Relaxed structures from a DFT study of Zr on B's site at the coherent twin boundary on (111) in BP (F-43m); a rotation twin

They can include metastable forms, forms that only their symmetry keeps from distorting, and reference structures, such as a clean host or a free molecule. Many lattices were held, and may come from another functional. Learned potentials proposed many of the starting structures, and made any amorphous part.

A periodic cell with the fault and a point defect at one site (167 B, 168 P and 1 Zr atoms, charge +1), relaxed in r2SCAN:
336
Lattice="9.6139 -5.5506 0 0 11.1011 0 0 0 36.678" pbc="T T T"
P 4.821 -2.77 1.915
P 8.023 -2.766 1.917
P 0.012 0.008 1.917
P 3.216 0.007 1.916
P 6.419 0.01 1.909
P 1.613 2.783 1.916
P 4.821 2.784 1.913
P 8.027 2.786 1.915
P 0.01 5.561 1.915
P 3.218 5.556 1.909
P 6.425 5.56 1.915
P 1.615 8.332 1.917
B 6.424 -3.692 2.572
B 1.614 -0.917 2.569
B 4.821 -0.919 2.564
B 8.018 -0.912 2.562
B 0.012 1.858 2.57
B 3.218 1.859 2.565
B 6.426 1.862 2.561
B 1.614 4.636 2.563
B 4.825 4.636 2.561
B 8.026 4.635 2.573
B 0.014 7.411 2.572
B 3.218 7.402 2.562
P 6.429 -3.691 4.535
P 1.617 -0.917 4.529
P 4.824 -0.92 4.52
P 8.016 -0.907 4.517
P 0.014 1.86 4.529
P 3.224 1.863 4.522
P 6.433 1.866 4.517
P 1.615 4.64 4.52
P 4.831 4.64 4.517
P 8.03 4.637 4.536
P 0.017 7.415 4.535
P 3.222 7.397 4.517
B 8.031 -4.616 5.196
B 3.221 -1.86 5.155
B 6.424 -1.84 5.186
B 9.613 -1.829 5.154
B 1.623 0.938 5.182
B 4.836 0.939 5.156
B 8.028 0.941 5.183
B 3.23 3.721 5.156
B 6.427 3.712 5.184
B 1.618 6.485 5.186
B 4.828 6.483 5.183
B 0.017 9.265 5.196
P 9.599 -1.814 7.098
P 1.623 0.938 7.144
P 4.852 0.934 7.102
P 8.03 0.948 7.146
P 3.234 3.736 7.102
P 6.429 3.713 7.148
P 4.836 6.481 7.147
P 3.228 9.222 7.099
P 8.039 -4.619 7.163
P 6.426 -1.841 7.151
P 1.617 6.487 7.151
P 0.019 9.272 7.163
B 3.266 -0.025 7.686
B 1.61 2.842 7.686
B 4.829 -2.78 7.809
B 8.028 -2.765 7.807
B 0.031 0.018 7.839
B 6.438 0.013 7.804
B 4.814 2.78 7.779
B 8.028 2.794 7.818
B 0.006 5.573 7.809
B 3.23 5.57 7.804
B 6.433 5.557 7.818
B 1.619 8.336 7.807
P 3.531 -0.298 9.571
P 1.507 3.208 9.571
P 8.012 -2.768 9.799
P 6.465 0.01 9.797
P 0.098 0.057 9.842
P 9.582 0.071 9.808
P 4.809 2.778 9.762
P 8.024 2.81 9.809
P 6.445 5.545 9.809
P 3.241 5.595 9.798
P 1.609 8.324 9.799
P 4.852 8.263 9.808
B 4.868 0.893 10.439
B 3.206 3.771 10.439
B 8.054 -4.619 10.48
B 6.417 -1.85 10.469
B 9.534 -1.751 10.476
B 8.016 0.98 10.477
B 6.417 3.705 10.472
B 1.606 6.483 10.469
B 4.856 6.453 10.477
B 3.251 9.133 10.476
B 0.027 9.285 10.48
Zr 2.332 1.347 10.74
P 6.4 -1.865 12.435
P 9.592 -1.845 12.447
P 4.79 0.889 12.441
P 7.993 0.923 12.439
P 3.164 3.704 12.441
P 6.393 3.692 12.433
P 9.595 3.681 12.447
P 1.585 6.475 12.435
P 4.795 6.461 12.44
P 7.985 6.469 12.447
P 3.198 9.23 12.446
P 1.469 0.848 12.862
B 4.793 -0.952 13.101
B 7.988 -0.928 13.102
B 6.387 1.849 13.094
B 9.592 1.838 13.105
B 1.571 4.627 13.101
B 4.794 4.608 13.094
B 7.995 4.616 13.1
B 3.189 7.382 13.102
B 6.387 7.389 13.105
B 9.509 -3.668 13.197
B 3.178 1.835 13.159
B 1.578 10.07 13.197
P 9.547 -3.686 15.135
P 4.788 -0.941 15.07
P 7.986 -0.933 15.072
P 3.191 1.843 15.105
P 6.383 1.839 15.065
P 9.592 1.833 15.073
P 1.579 4.617 15.069
P 4.784 4.609 15.065
P 7.988 4.612 15.066
P 3.184 7.383 15.072
P 6.384 7.391 15.073
P 1.581 10.112 15.135
B 3.185 -0.023 15.732
B 6.385 -0.009 15.721
B 9.589 -0.013 15.723
B 1.572 2.771 15.732
B 4.792 2.767 15.736
B 7.989 2.762 15.717
B 3.184 5.535 15.721
B 6.387 5.538 15.717
B 9.585 5.534 15.735
B 4.783 8.311 15.724
B 7.96 -2.771 15.763
B 1.58 8.28 15.763
P 7.976 -2.778 17.71
P 3.187 -0.013 17.694
P 6.388 -0.01 17.686
P 9.593 -0.013 17.688
P 1.582 2.767 17.694
P 4.79 2.766 17.695
P 7.99 2.763 17.683
P 3.185 5.537 17.686
P 6.388 5.539 17.683
P 9.59 5.537 17.694
P 1.582 8.297 17.71
P 4.785 8.315 17.688
B 9.59 -1.86 18.343
B 1.582 0.913 18.338
B 4.788 0.915 18.341
B 7.991 0.914 18.336
B 3.186 3.69 18.341
B 6.392 3.691 18.339
B 9.593 3.685 18.341
B 4.787 6.464 18.336
B 7.987 6.465 18.341
B 3.184 9.236 18.343
B 6.38 -1.856 18.35
B 1.583 6.454 18.35
P 6.387 -1.857 20.306
P 9.597 -1.859 20.302
P 1.585 0.915 20.299
P 4.79 0.916 20.301
P 7.994 0.915 20.298
P 3.188 3.691 20.302
P 6.393 3.691 20.3
P 9.595 3.689 20.301
P 1.586 6.46 20.306
P 4.79 6.466 20.298
P 7.992 6.465 20.301
P 3.188 9.241 20.303
B 9.596 -3.71 20.949
B 3.188 1.841 20.95
B 6.393 1.841 20.949
B 4.791 4.616 20.95
B 1.585 10.166 20.949
B 4.788 -0.933 20.955
B 7.994 -0.934 20.951
B 9.597 1.839 20.951
B 1.586 4.613 20.955
B 7.995 4.616 20.952
B 3.188 7.39 20.951
B 6.391 7.392 20.951
P 9.6 -3.708 22.909
P 4.792 -0.932 22.913
P 7.998 -0.932 22.91
P 3.191 1.842 22.91
P 6.396 1.843 22.909
P 9.6 1.842 22.91
P 1.589 4.616 22.913
P 4.794 4.618 22.91
P 7.998 4.618 22.911
P 3.192 7.393 22.91
P 6.395 7.393 22.91
P 1.588 10.168 22.91
B 7.999 -2.783 23.559
B 3.191 -0.007 23.561
B 6.396 -0.007 23.56
B 9.601 -0.008 23.561
B 1.589 2.767 23.561
B 4.794 2.768 23.559
B 7.999 2.768 23.56
B 3.192 5.543 23.561
B 6.396 5.543 23.56
B 9.601 5.543 23.56
B 1.59 8.318 23.559
B 4.794 8.319 23.561
P 8.002 -2.781 25.518
P 3.195 -0.005 25.519
P 6.4 -0.005 25.518
P 9.605 -0.005 25.518
P 1.593 2.769 25.519
P 4.798 2.77 25.518
P 8.002 2.77 25.518
P 3.196 5.545 25.518
P 6.4 5.545 25.518
P 9.605 5.545 25.518
P 1.593 8.321 25.518
P 4.798 8.32 25.518
B 6.401 -1.855 26.169
B 9.605 -1.855 26.17
B 1.593 0.92 26.171
B 4.798 0.92 26.17
B 8.003 0.92 26.17
B 3.196 3.695 26.169
B 6.401 3.695 26.17
B 9.605 3.695 26.169
B 1.594 6.471 26.17
B 4.799 6.471 26.17
B 8.003 6.471 26.17
B 3.196 9.246 26.17
P 6.405 -1.852 28.152
P 9.609 -1.852 28.152
P 1.598 0.923 28.152
P 4.802 0.923 28.152
P 8.007 0.923 28.152
P 3.2 3.698 28.152
P 6.405 3.698 28.152
P 9.609 3.698 28.152
P 1.598 6.473 28.152
P 4.803 6.473 28.152
P 8.007 6.473 28.152
P 3.2 9.249 28.152
B 8.008 -2.777 28.808
B 3.201 -0.002 28.808
B 6.406 -0.002 28.808
B 9.61 -0.002 28.808
B 1.599 2.774 28.808
B 4.803 2.774 28.808
B 8.008 2.774 28.808
B 3.201 5.549 28.808
B 6.406 5.549 28.808
B 9.61 5.549 28.808
B 1.599 8.324 28.808
B 4.803 8.324 28.808
P 4.807 -2.775 30.764
P 8.011 -2.775 30.764
P 0 0.001 30.764
P 3.204 0 30.763
P 6.409 0 30.764
P 1.602 2.776 30.764
P 4.807 2.776 30.764
P 8.011 2.776 30.764
P 0 5.551 30.764
P 3.204 5.551 30.764
P 6.409 5.551 30.764
P 1.602 8.326 30.764
B 6.41 -3.699 31.414
B 1.603 -0.924 31.414
B 4.808 -0.924 31.414
B 8.012 -0.924 31.415
B 0.001 1.851 31.414
B 3.205 1.851 31.414
B 6.41 1.851 31.414
B 1.603 4.626 31.415
B 4.808 4.626 31.414
B 8.012 4.627 31.414
B 0.001 7.402 31.414
B 3.205 7.402 31.414
P 6.414 -3.697 33.373
P 1.607 -0.922 33.373
P 4.811 -0.922 33.373
P 8.016 -0.922 33.373
P 0.004 1.853 33.373
P 3.208 1.853 33.372
P 6.413 1.853 33.373
P 1.606 4.628 33.373
P 4.811 4.628 33.373
P 8.016 4.629 33.373
P 0.004 7.404 33.372
P 3.209 7.404 33.373
B 8.017 -4.622 34.024
B 3.21 -1.847 34.025
B 6.414 -1.847 34.024
B 1.607 0.929 34.025
B 4.811 0.929 34.023
B 8.017 0.929 34.024
B 0.005 3.704 34.025
B 3.209 3.703 34.024
B 6.415 3.704 34.024
B 1.607 6.479 34.024
B 4.812 6.479 34.024
B 0.006 9.255 34.024
P 8.021 -4.619 35.982
P 3.213 -1.845 35.984
P 6.417 -1.845 35.982
P 1.61 0.93 35.983
P 4.814 0.931 35.981
P 8.02 0.931 35.982
P 0.008 3.706 35.984
P 3.213 3.705 35.981
P 6.419 3.706 35.983
P 1.61 6.481 35.982
P 4.816 6.481 35.982
P 0.009 9.257 35.982
B 4.817 -2.771 36.635
B 8.02 -2.769 36.635
B 0.009 0.006 36.635
B 3.213 0.006 36.635
B 6.417 0.007 36.631
B 1.611 2.781 36.635
B 4.817 2.782 36.633
B 8.022 2.782 36.634
B 0.008 5.558 36.635
B 3.214 5.555 36.631
B 6.42 5.557 36.634
B 1.612 8.332 36.635

A periodic cell with the fault and a point defect at one site (167 B, 168 P and 1 Zr atoms, charge +1), relaxed in r2SCAN:
336
Lattice="9.6139 -5.5506 0 0 11.1011 0 0 0 36.678" pbc="T T T"
P 9.603 -5.544 1.917
P 4.793 -2.766 1.917
P 7.998 -2.767 1.914
P 3.194 0.007 1.918
P 6.394 0.009 1.916
P 9.602 0.005 1.911
P 1.592 2.783 1.918
P 4.797 2.784 1.918
P 7.999 2.78 1.917
P 3.195 5.561 1.917
P 6.4 5.56 1.911
P 1.591 8.332 1.918
B 6.394 -3.69 2.563
B 9.601 -3.692 2.567
B 1.592 -0.918 2.571
B 4.794 -0.917 2.575
B 7.995 -0.915 2.563
B 3.194 1.857 2.571
B 6.396 1.858 2.574
B 9.601 1.851 2.564
B 1.592 4.635 2.565
B 4.801 4.637 2.564
B 7.999 4.631 2.565
B 3.192 7.41 2.574
P 6.387 -3.686 4.519
P 9.595 -3.688 4.524
P 1.589 -0.917 4.531
P 4.789 -0.914 4.537
P 7.988 -0.911 4.519
P 9.597 1.846 4.519
P 3.192 1.86 4.531
P 6.39 1.859 4.537
P 1.591 4.639 4.522
P 4.803 4.643 4.519
P 7.995 4.63 4.522
P 3.189 7.414 4.537
B 3.189 -1.837 5.198
B 6.393 -1.839 5.186
B 9.589 -1.83 5.158
B 1.583 0.937 5.183
B 4.789 0.934 5.198
B 7.992 0.932 5.185
B 3.206 3.721 5.156
B 6.396 3.71 5.188
B 9.598 3.691 5.156
B 1.588 6.484 5.188
B 4.792 6.491 5.185
B 7.983 6.489 5.158
P 6.39 -1.838 7.15
P 9.585 -1.814 7.103
P 1.583 0.938 7.145
P 7.984 0.931 7.148
P 3.22 3.736 7.1
P 9.592 3.671 7.1
P 4.789 6.499 7.148
P 7.967 6.485 7.103
P 3.186 -1.828 7.164
P 4.78 0.932 7.164
P 6.393 3.709 7.153
P 1.588 6.487 7.153
B 1.595 2.842 7.687
B 9.554 5.526 7.687
B 4.791 -2.756 7.82
B 8.005 -2.77 7.781
B 3.174 0.019 7.841
B 6.386 0.006 7.82
B 9.589 0.02 7.806
B 4.792 2.786 7.809
B 7.991 2.771 7.811
B 3.199 5.573 7.811
B 6.382 5.564 7.806
B 1.587 8.336 7.809
P 1.698 3.208 9.572
P 9.288 5.253 9.573
P 8.009 -2.773 9.765
P 4.795 -2.74 9.811
P 6.374 -0.006 9.811
P 9.578 0.045 9.799
P 3.107 0.057 9.844
P 7.967 2.714 9.81
P 4.807 2.783 9.801
P 3.237 5.622 9.81
P 6.354 5.561 9.799
P 1.596 8.324 9.801
B 9.612 -1.779 10.441
B 7.95 6.444 10.441
B 3.178 -1.816 10.482
B 6.402 -1.845 10.474
B 4.765 0.932 10.482
B 7.963 0.903 10.479
B 9.568 3.583 10.478
B 6.401 3.701 10.471
B 3.285 3.8 10.478
B 1.598 6.484 10.471
B 4.803 6.531 10.479
Zr 0.873 1.347 10.742
P 6.424 -1.858 12.435
P 4.833 0.92 12.449
P 8.023 0.911 12.441
P 0.04 3.705 12.442
P 3.227 3.706 12.448
P 6.419 3.687 12.437
P 8.029 6.441 12.443
P 1.62 6.476 12.437
P 4.826 6.474 12.441
P 0.007 9.23 12.448
P 3.223 9.232 12.449
P 1.735 0.849 12.865
B 6.43 -3.701 13.096
B 4.823 -0.933 13.101
B 8.023 -0.942 13.096
B 6.431 1.839 13.107
B 1.633 4.628 13.103
B 4.831 4.623 13.104
B 8.026 4.599 13.103
B 0.015 7.383 13.104
B 3.226 7.389 13.107
B 0.026 1.836 13.161
B 3.308 1.883 13.198
B 1.627 10.071 13.199
P 6.435 -3.711 15.067
P 4.83 -0.937 15.067
P 8.034 -0.941 15.067
P 0.013 1.843 15.107
P 6.435 1.841 15.074
P 3.27 1.865 15.137
P 1.625 4.618 15.071
P 4.833 4.618 15.074
P 8.03 4.611 15.071
P 0.02 7.383 15.074
P 3.226 7.384 15.075
P 1.623 10.112 15.137
B 4.828 -2.788 15.719
B 8.026 -2.783 15.738
B 3.232 -0.016 15.737
B 6.431 -0.012 15.719
B 1.632 2.771 15.734
B 8.035 2.761 15.726
B 0.019 5.535 15.723
B 3.229 5.538 15.725
B 6.432 5.542 15.722
B 0.019 11.078 15.734
B 4.857 2.78 15.765
B 1.623 8.28 15.765
P 4.827 -2.787 17.685
P 8.027 -2.784 17.696
P 3.228 -0.013 17.696
P 6.43 -0.011 17.685
P 1.622 2.767 17.695
P 4.841 2.773 17.711
P 8.033 2.764 17.69
P 0.019 5.537 17.688
P 3.225 5.538 17.69
P 6.43 5.541 17.688
P 1.622 8.297 17.711
P 0.017 11.088 17.695
B 8.029 -4.635 18.343
B 6.425 -1.86 18.341
B 1.622 0.914 18.34
B 4.83 0.915 18.343
B 8.031 0.913 18.338
B 0.017 3.69 18.343
B 3.227 3.691 18.345
B 4.827 6.465 18.338
B 0.02 9.236 18.345
B 3.225 9.236 18.343
B 6.438 3.695 18.352
B 1.621 6.454 18.352
P 8.027 -4.635 20.303
P 3.222 -1.861 20.303
P 6.424 -1.859 20.302
P 1.619 0.915 20.301
P 4.825 0.915 20.303
P 8.028 0.915 20.3
P 0.016 3.691 20.303
P 3.221 3.691 20.304
P 6.431 3.694 20.308
P 1.618 6.46 20.308
P 4.823 6.466 20.3
P 0.016 9.241 20.304
B 6.424 -3.709 20.951
B 1.618 -0.935 20.951
B 4.823 -0.935 20.954
B 8.026 -0.934 20.951
B 0.015 1.841 20.951
B 3.221 1.84 20.951
B 6.426 1.842 20.952
B 1.618 4.613 20.957
B 4.824 4.617 20.952
B 8.03 4.618 20.957
B 0.016 7.39 20.953
B 3.22 7.39 20.952
P 6.421 -3.708 22.911
P 1.615 -0.933 22.911
P 4.82 -0.933 22.913
P 8.024 -0.933 22.911
P 0.013 1.842 22.912
P 3.217 1.842 22.911
P 6.422 1.843 22.912
P 1.615 4.616 22.915
P 4.82 4.618 22.912
P 8.025 4.619 22.915
P 0.012 7.392 22.912
P 3.217 7.392 22.912
B 4.819 -2.783 23.562
B 8.023 -2.783 23.561
B 0.013 -0.007 23.563
B 3.217 -0.008 23.562
B 6.421 -0.007 23.562
B 1.614 2.767 23.563
B 4.819 2.768 23.561
B 8.024 2.768 23.563
B 0.012 5.543 23.562
B 3.217 5.543 23.563
B 6.421 5.544 23.562
B 1.614 8.318 23.561
P 4.816 -2.781 25.52
P 8.02 -2.781 25.519
P 0.009 -0.005 25.52
P 3.213 -0.006 25.52
P 6.418 -0.006 25.52
P 1.611 2.769 25.52
P 4.816 2.77 25.52
P 8.02 2.77 25.52
P 0.008 5.545 25.52
P 3.213 5.545 25.52
P 6.418 5.545 25.52
P 1.611 8.32 25.52
B 8.02 -4.631 26.171
B 3.213 -1.856 26.171
B 6.417 -1.856 26.171
B 1.611 0.92 26.172
B 4.815 0.92 26.171
B 8.02 0.92 26.172
B 0.008 3.695 26.171
B 3.213 3.695 26.172
B 6.417 3.695 26.172
B 1.61 6.47 26.171
B 4.815 6.47 26.172
B 0.008 9.246 26.171
P 8.016 -4.629 28.153
P 3.209 -1.853 28.154
P 6.414 -1.853 28.154
P 1.607 0.922 28.154
P 4.812 0.922 28.154
P 8.016 0.922 28.154
P 0.005 3.697 28.154
P 3.209 3.697 28.154
P 6.414 3.697 28.154
P 1.607 6.472 28.154
P 4.812 6.472 28.154
P 0.005 9.248 28.154
B 4.811 -2.778 28.809
B 8.016 -2.778 28.809
B 0.004 -0.003 28.809
B 3.209 -0.003 28.81
B 6.413 -0.003 28.809
B 1.607 2.773 28.809
B 4.811 2.773 28.809
B 8.016 2.772 28.809
B 0.004 5.548 28.81
B 3.209 5.548 28.81
B 6.413 5.548 28.81
B 1.606 8.323 28.809
P 4.808 -2.776 30.765
P 8.012 -2.776 30.765
P 0.001 -0.001 30.765
P 3.206 -0.001 30.766
P 6.41 -0.001 30.765
P 1.603 2.775 30.765
P 4.808 2.774 30.765
P 8.012 2.775 30.765
P 0.001 5.55 30.766
P 3.205 5.55 30.766
P 6.41 5.55 30.766
P 1.603 8.325 30.765
B 6.41 -3.701 31.416
B 1.602 -0.925 31.416
B 4.807 -0.925 31.416
B 8.012 -0.925 31.416
B 0.001 1.85 31.416
B 6.409 1.85 31.416
B 3.205 1.85 31.416
B 1.603 4.625 31.416
B 4.807 4.625 31.416
B 8.012 4.625 31.416
B 0 7.401 31.416
B 3.205 7.401 31.416
P 6.406 -3.698 33.375
P 9.611 -3.699 33.374
P 1.599 -0.923 33.375
P 4.804 -0.923 33.375
P 8.008 -0.923 33.375
P 3.201 1.852 33.375
P 6.406 1.852 33.374
P 9.611 1.852 33.375
P 1.599 4.627 33.375
P 4.804 4.627 33.375
P 8.008 4.627 33.375
P 3.201 7.403 33.374
B 8.009 -4.623 34.025
B 3.2 -1.847 34.026
B 6.405 -1.848 34.026
B 9.61 -1.848 34.025
B 1.599 0.927 34.026
B 4.803 0.928 34.026
B 8.007 0.927 34.026
B 3.201 3.703 34.027
B 6.405 3.703 34.026
B 9.61 3.703 34.027
B 1.599 6.478 34.026
B 4.803 6.479 34.026
P 8.005 -4.621 35.983
P 3.197 -1.845 35.984
P 6.401 -1.845 35.985
P 9.607 -1.847 35.983
P 1.596 0.929 35.985
P 4.799 0.93 35.984
P 8.004 0.929 35.984
P 3.198 3.705 35.986
P 6.402 3.705 35.984
P 9.606 3.704 35.985
P 1.595 6.48 35.984
P 4.8 6.481 35.984
B 9.607 -5.546 36.637
B 4.798 -2.769 36.636
B 8.004 -2.77 36.635
B 3.197 0.005 36.637
B 6.4 0.006 36.636
B 9.606 0.004 36.633
B 1.595 2.78 36.637
B 4.8 2.78 36.637
B 8.003 2.779 36.636
B 3.198 5.557 36.636
B 6.403 5.557 36.633
B 1.595 8.331 36.637

A periodic cell with the fault and a point defect at one site (167 B, 168 P and 1 Zr atoms, charge +1), relaxed in r2SCAN:
336
Lattice="9.6139 -5.5506 0 0 11.1011 0 0 0 36.678" pbc="T T T"
P 8.011 -2.776 1.934
P 3.204 -0.001 1.935
P 6.408 -0.001 1.931
P 1.601 2.775 1.935
P 4.806 2.774 1.934
P 8.011 2.774 1.931
P -0.001 5.549 1.931
P 3.204 5.549 1.931
P 6.409 5.55 1.931
P 9.612 5.549 1.935
P 1.602 8.325 1.934
P 4.806 8.325 1.931
B 1.601 -0.923 2.591
B 4.807 -0.926 2.587
B 8.01 -0.926 2.584
B 0.001 1.848 2.591
B 3.201 1.848 2.591
B 6.409 1.85 2.585
B 1.601 4.625 2.587
B 4.807 4.625 2.585
B 8.01 4.624 2.587
B -0.001 7.399 2.585
B 3.204 7.399 2.585
B 6.408 7.4 2.584
P 4.808 -0.927 4.548
P 8.006 -0.924 4.543
P 9.612 1.845 4.543
P 6.411 1.851 4.543
P 1.601 4.628 4.548
P 4.809 4.626 4.543
P 8.007 4.623 4.548
P 3.203 7.396 4.543
P 6.404 7.402 4.543
P 9.604 -3.697 4.557
P 3.211 1.854 4.557
P 1.601 10.166 4.557
B 6.408 -1.852 5.205
B 9.608 -1.843 5.201
B 1.601 0.924 5.202
B 4.814 0.924 5.201
B 8.01 0.924 5.199
B 3.207 3.707 5.201
B 6.407 3.699 5.206
B 9.607 3.692 5.201
B 1.601 6.476 5.205
B 4.805 6.475 5.199
B 8.001 6.474 5.201
B 3.208 9.243 5.201
P 6.408 -1.852 7.167
P 9.594 -1.829 7.156
P 1.6 0.924 7.174
P 4.833 0.929 7.156
P 8.01 0.924 7.156
P 3.22 3.722 7.156
P 6.406 3.699 7.168
P 9.601 3.673 7.156
P 1.6 6.476 7.167
P 4.805 6.475 7.156
P 7.981 6.48 7.156
P 3.213 9.224 7.156
B 8.01 -2.776 7.826
B 3.283 -0.047 7.83
B 6.427 -0.003 7.83
B 9.604 0.017 7.83
B 4.804 2.774 7.826
B 7.998 2.758 7.83
B 1.6 2.867 7.83
B 6.388 5.548 7.83
B 9.531 5.503 7.829
B 3.211 5.568 7.83
B 1.6 8.326 7.826
B 4.817 8.309 7.83
Zr 1.599 0.924 9.695
P 8.007 -2.774 9.81
P 3.623 -0.243 9.766
P 6.481 -0.01 9.819
P 9.582 0.069 9.819
P 7.964 2.715 9.819
P 4.807 2.777 9.81
P 1.6 3.261 9.766
P 9.189 5.307 9.765
P 6.333 5.541 9.819
P 3.231 5.62 9.819
P 1.6 8.323 9.81
P 4.85 8.265 9.819
B 6.415 -1.855 10.482
B 9.537 -1.744 10.5
B 4.934 0.936 10.5
B 8.009 0.925 10.495
B 9.557 3.583 10.5
B 6.399 3.696 10.482
B 3.277 3.806 10.5
B 1.6 6.485 10.482
B 4.804 6.476 10.495
B 7.88 6.487 10.501
B 3.258 9.133 10.5
P 6.413 -1.853 12.445
P 1.601 0.925 12.383
P 6.402 3.698 12.445
P 1.6 6.482 12.445
P 9.605 -1.836 12.45
P 4.82 0.924 12.45
P 8.009 0.925 12.452
P 3.209 3.715 12.45
P 9.603 3.688 12.45
P 4.805 6.476 12.452
P 7.994 6.475 12.45
P 3.211 9.239 12.45
B 9.612 -3.7 13.07
B 1.6 -0.924 13.07
B 4.811 -0.928 13.094
B 8.006 -0.921 13.106
B 9.61 1.846 13.106
B 3.202 1.85 13.07
B 6.412 1.852 13.106
B 1.6 4.633 13.095
B 4.808 4.63 13.106
B 8.003 4.622 13.095
B 3.204 7.396 13.106
B 6.402 7.402 13.106
P 9.61 -3.698 15.041
P 3.204 1.853 15.041
P 1.6 10.175 15.041
P 6.406 -3.698 15.065
P 4.806 -0.925 15.058
P 8.008 -0.923 15.065
P 9.612 1.85 15.065
P 6.409 1.853 15.065
P 1.6 4.628 15.058
P 4.807 4.627 15.065
P 8.008 4.626 15.058
P 3.202 7.4 15.065
B 4.804 -2.773 15.713
B 8.011 -2.775 15.709
B 0 0.002 15.698
B 3.201 0.002 15.698
B 6.406 0.002 15.713
B 9.612 0 15.713
B 1.6 2.775 15.698
B 4.804 2.776 15.709
B 8.011 2.777 15.713
B 3.203 5.551 15.713
B 6.408 5.552 15.713
B 1.6 8.329 15.709
P 4.805 -2.772 17.674
P 8.011 -2.774 17.671
P -0.001 0.003 17.665
P 3.201 0.003 17.665
P 6.406 0.002 17.674
P 9.612 0.002 17.674
P 1.6 2.776 17.665
P 4.804 2.777 17.671
P 8.01 2.778 17.674
P 3.202 5.552 17.674
P 6.408 5.553 17.674
P 1.6 8.329 17.671
B 8.011 -4.623 18.322
B 3.202 -1.846 18.322
B 6.408 -1.848 18.324
B 1.6 0.928 18.319
B 4.803 0.927 18.322
B 8.009 0.928 18.324
B -0.001 3.702 18.322
B 3.201 3.702 18.322
B 6.407 3.702 18.324
B 9.612 3.705 18.322
B 1.6 6.479 18.324
B 4.805 6.478 18.324
P 8.011 -4.623 20.284
P 3.203 -1.846 20.285
P 6.408 -1.847 20.286
P 1.601 0.928 20.283
P 4.804 0.928 20.285
P 8.01 0.928 20.286
P -0.001 3.703 20.284
P 3.202 3.703 20.285
P 6.407 3.703 20.286
P 9.612 3.705 20.285
P 1.601 6.479 20.286
P 4.805 6.479 20.286
B 6.408 -3.698 20.937
B 9.613 -3.698 20.937
B 1.601 -0.921 20.936
B 4.805 -0.922 20.937
B 8.01 -0.922 20.937
B 3.202 1.853 20.936
B 6.407 1.853 20.937
B 9.612 1.854 20.937
B 1.601 4.629 20.937
B 4.805 4.628 20.937
B 8.01 4.629 20.937
B 3.203 7.405 20.937
P 6.409 -3.698 22.899
P 1.601 -0.922 22.899
P 4.806 -0.922 22.899
P 8.011 -0.922 22.899
P -0.001 1.853 22.899
P 3.203 1.853 22.899
P 6.408 1.853 22.899
P 1.601 4.628 22.899
P 4.806 4.628 22.899
P 8.011 4.629 22.899
P -0.001 7.404 22.899
P 3.204 7.404 22.899
B 4.806 -2.772 23.551
B 8.011 -2.772 23.551
B -0.001 0.003 23.551
B 3.204 0.003 23.551
B 6.408 0.003 23.551
B 1.601 2.778 23.551
B 4.806 2.778 23.551
B 8.01 2.778 23.551
B -0.001 5.554 23.551
B 3.203 5.554 23.551
B 6.408 5.553 23.551
B 1.601 8.329 23.551
P 4.807 -2.773 25.512
P 8.011 -2.773 25.512
P 0 0.003 25.512
P 3.204 0.003 25.512
P 6.409 0.003 25.512
P 1.602 2.778 25.512
P 4.806 2.778 25.512
P 8.011 2.778 25.512
P 0 5.554 25.512
P 3.204 5.553 25.512
P 6.409 5.553 25.512
P 1.602 8.329 25.512
B 8.011 -4.623 26.165
B 3.204 -1.847 26.165
B 6.409 -1.848 26.166
B 1.602 0.928 26.166
B 4.807 0.928 26.166
B 8.011 0.928 26.166
B 0 3.703 26.165
B 3.204 3.703 26.166
B 6.409 3.703 26.166
B 1.602 6.478 26.165
B 4.806 6.478 26.166
B 0 9.254 26.166
P 8.011 -4.623 28.15
P 3.204 -1.848 28.15
P 6.409 -1.848 28.15
P 1.602 0.927 28.15
P 4.807 0.927 28.15
P 8.011 0.927 28.15
P 0 3.703 28.15
P 3.204 3.703 28.15
P 6.409 3.702 28.15
P 1.602 6.478 28.15
P 4.807 6.478 28.15
P 0 9.253 28.15
B 4.807 -2.773 28.808
B 8.012 -2.773 28.808
B 0 0.002 28.808
B 3.205 0.002 28.808
B 6.409 0.002 28.808
B 1.602 2.777 28.808
B 4.807 2.777 28.809
B 8.011 2.777 28.808
B 0 5.553 28.808
B 3.205 5.553 28.808
B 6.409 5.552 28.808
B 1.602 8.328 28.809
P 4.807 -2.774 30.767
P 8.012 -2.774 30.767
P 0 0.001 30.767
P 3.205 0.001 30.767
P 6.409 0.001 30.767
P 1.602 2.777 30.767
P 4.807 2.776 30.767
P 8.011 2.777 30.767
P 0 5.552 30.767
P 3.204 5.552 30.767
P 6.409 5.552 30.767
P 1.602 8.327 30.767
B 6.409 -3.699 31.42
B 1.602 -0.924 31.42
B 4.807 -0.924 31.42
B 8.012 -0.924 31.42
B 0 1.851 31.42
B 3.204 1.851 31.42
B 6.409 1.851 31.42
B 1.602 4.627 31.42
B 4.807 4.626 31.42
B 8.011 4.626 31.42
B 0 7.402 31.42
B 3.205 7.402 31.42
P 6.41 -3.7 33.381
P 1.602 -0.925 33.381
P 4.807 -0.925 33.381
P 8.012 -0.925 33.381
P 0 1.85 33.381
P 3.205 1.85 33.381
P 6.409 1.85 33.381
P 1.602 4.626 33.381
P 4.807 4.626 33.381
P 8.012 4.626 33.381
P 0 7.401 33.381
P 3.205 7.401 33.381
B 8.012 -4.625 34.035
B 6.41 -1.85 34.035
B 3.205 -1.85 34.035
B 1.602 0.925 34.035
B 4.807 0.925 34.035
B 8.012 0.925 34.035
B 0 3.7 34.035
B 3.204 3.7 34.035
B 6.409 3.7 34.035
B 1.602 6.476 34.035
B 4.807 6.476 34.035
B 0 9.251 34.035
P 8.012 -4.626 35.996
P 3.205 -1.85 35.996
P 6.41 -1.851 35.996
P 1.602 0.924 35.997
P 4.806 0.924 35.996
P 8.011 0.925 35.995
P 0 3.699 35.996
P 3.204 3.699 35.996
P 6.409 3.7 35.996
P 1.602 6.476 35.996
P 4.807 6.475 35.995
P 0 9.251 35.996
B 4.807 -2.776 36.649
B 6.409 -0.001 36.649
B 8.011 2.775 36.649
B 0 5.55 36.649
B 3.204 5.55 36.649
B 6.409 5.55 36.649
B 8.013 -2.777 36.65
B 0 0 36.651
B 3.204 -0.001 36.651
B 1.602 2.774 36.651
B 4.805 2.774 36.65
B 1.602 8.327 36.65
